Computed values

oxygen vacancy (V_O) in the vicinity of the SiO2/Si(110) interface, 5.0 Å into the amorphous SiO2 from interface 1, total charge 0, reaction: Si-Si + H2 → Si-H + H-Si
functional: r²SCAN
remark: one path at one site in one model; not checked against measurements
ETS − EIS: 2.03 eV
Ea,rev: 2.57 eV
energy difference between final and initial states, E_f − Ei: -0.54 eV

As_2O≡Ga• centre near the interface of Al2O3 on cation-terminated In0.5Ga0.5As(001), 0.5 Å into the In0.5Ga0.5As from interface 1, the upper cation-terminated (001) face of In0.5Ga0.5As against Al2O3, total charge 0, reaction: among the atoms of Ga• + NH3, a step that breaks N-H and forms Ga-H and Al-O
functional: r²SCAN
remark: one path at one site in one model; a more direct path may be much lower; not checked against measurements
ETS − EIS: 1.58 eV

O vacancy near the SiO2/Si0.75Ge0.25(110) interface, Si0.75Ge0.25 coherently strained to Si, 0.1 Å into the Si0.75Ge0.25 from interface 1, total charge 0, reaction: Si-Si + H2O → Si-OH + H-Si
functional: RPBE
remark: one path at one site in one model; an end point may not be fully relaxed; not checked against measurements
ETS − EIS: 1.42 eV
Ea,rev: 1.76 eV
energy difference between final and initial states, E_f − Ei: -0.34 eV

near-interface Ga dangling bond with three N back-bonds at SiO2 on both polar faces of Al0.25Ga0.75N, 0.6 Å into the Al0.25Ga0.75N from interface 1, the metal face, (0001), of Al0.25Ga0.75N against SiO2, total charge 0, reaction: Ga-H + H′2 → Ga-H′ + HH′
functional: HISS
remark: one path at one site in one model; more than one step, with one saddle converged; not checked against measurements
ETS − EIS: 0.66 eV
Ea,rev: 0.66 eV

O vacancy defect near the interface of an amorphous SiO2 film with a β-Ga2O3(-201) substrate, 5.1 Å into the amorphous SiO2 from interface 1, total charge 0, reaction: Si-Si + H2O → Si-OH + H-Si
functional: HSE06
remark: one path at one site in one model; an end point may not be fully relaxed; not checked against measurements
ETS − EIS: 1.22 eV
Ea,rev: 2.53 eV
energy difference between final and initial states, E_f − Ei: -1.30 eV

an O vacancy near the interface of HfO2/SiO2 on Si0.5Ge0.5(001) strained to Si, 0.3 Å into the Si0.5Ge0.5 from interface 1, the upper (001) face of Si0.5Ge0.5 against SiO2, total charge 0, reaction: Si-Si + HF → Si-F + H-Si
functional: r²SCAN
remark: one path at one site in one model; an end point may not be fully relaxed; more than one step, with one saddle converged; the path dips below its start; not checked against measurements
ETS − EIS: 0.96 eV

regular Zn-O bond near the a-HfO2/a-InGaZn4O7 interface, 1.9 Å into the amorphous InGaZn4O7 from interface 2, total charge 0, reaction: Zn-O + H2O → Zn-OH + H-O
functional: RPBE
remark: one path at one site in one model; the top is that of the reactants' approach, before the bond breaks; not checked against measurements
ETS − EIS: 0.88 eV
Ea,rev: 0.32 eV

regular arsenic-arsenic bond near the interface of Al2O3 with the arsenic-terminated (001) face of GaAs, 1.5 Å into the GaAs from interface 2, the lower As-terminated (001) face of GaAs against Al2O3, total charge 0, reaction: among the atoms of As-As + H2, a step that breaks As-As, As-H, As-H, O-Al and Al-H and forms As-H, As-H and As-H
functional: r2SCAN+rVV10
remark: one path at one site in one model; a more direct path may be much lower; more than one step, with one saddle converged; not checked against measurements
ETS − EIS: 0.87 eV
Ea,rev: 1.19 eV

intact Al–O bond close to the Al2O3/GaN(0001) interface, 1.1 Å into the amorphous Al2O3 from interface 2, the N face, (000-1), of GaN against Al2O3, total charge 0, reaction: Al-O + H2 → Al-H + H-O
functional: r²SCAN
remark: one path at one site in one model; not checked against measurements
ETS − EIS: 1.75 eV
Ea,rev: 0.32 eV
energy difference between final and initial states, E_f − Ei: 1.43 eV

•Ge≡O3 defect near the GeO2/Ge(001) interface, 3.7 Å into the amorphous GeO2 from interface 2, total charge 0, reaction: Ge• + HF → Ge-F + H
functional: HSE06
remark: one path at one site in one model; the path isn't fully converged; not checked against measurements
ETS − EIS: 1.87 eV
Ea,rev: 0.64 eV